Computed values

compound	space group	case	method	remark	result
AlSb	F-43m	Cu on Al's site, charge -2	r²SCAN	-	on-site force constant of Cu (in any direction) 5.4 eV/Å²
zinc-blende BP	F-43m	copper interstitial defect (Cu_{i}), charge +1	r²SCAN	-	on-site force constant of Cu (in any direction) 8.9 eV/Å²
4H-CSi	P6_3mc	copper incorporated on the silicon sublattice (Cu_{Si}), 4H polytype, hexagonal (h) Si site, neutral, 3 unpaired electrons	r²SCAN	-	on-site force constant of Cu (softest direction) 10.3 eV/Å²; on-site force constant of Cu (intermediate direction) 10.8 eV/Å²; on-site force constant of Cu (stiffest direction) 10.8 eV/Å²
cubic AlP	-	copper interstitial defect (Cu_{i}), charge +1	GGA-PBEsol	-	on-site force constant of Cu (in any direction) 3.2 eV/Å²
α-Al2O3	R-3c	copper incorporated on the aluminum sublattice (Cu_{Al}), charge -2, Cu relaxed off the site	r²SCAN	-	on-site force constant of Cu (softest direction) 2.9 eV/Å²; on-site force constant of Cu (intermediate direction) 12.7 eV/Å²; on-site force constant of Cu (stiffest direction) 12.7 eV/Å²
diamond-cubic Ge	-	copper interstitial defect (Cu_{i}), charge +1	r²SCAN	rough, as an atom is too loosely held to be harmonic	on-site force constant of Cu (softest direction) 0.6 eV/Å²; on-site force constant of Cu (intermediate direction) 6.4 eV/Å²; on-site force constant of Cu (stiffest direction) 6.4 eV/Å²
bixbyite In2O3	-	copper incorporated on the indium sublattice (Cu_{In}), S6-symmetric In site, charge +2	GGA-PBEsol	sensitive to a small gap between the defect's levels	on-site force constant of Cu (softest direction) 18.3 eV/Å²; on-site force constant of Cu (intermediate direction) 20.8 eV/Å²; on-site force constant of Cu (stiffest direction) 20.8 eV/Å²
zinc-blende GaP	F-43m	Cu on Ga's site, charge -2	GGA-PBEsol	-	on-site force constant of Cu (in any direction) 7.4 eV/Å²